r²SCAN+rVV10 gives hexagonal Cs2KAs in P63/mmc, No. 194 a cell volume per atom of 42.8 A^3/atom.